{"formula": "bare monoclinic HfO2(-111)", "case": "F atom (bonded to N; one of 3 alike) of intact adsorbed NF3, coverage 0.76 per nm²", "xc": "HSE06 ΔSCF on r2SCAN+rVV10 geometries", "remark": "not checked against measurements; at best metastable, as a reacted form is lower; less sure, as electrons probably drifted into a level that the hole pulls down", "F 1s BE shift (reference: F attached to N in NF3 vapor) [eV]": -0.78}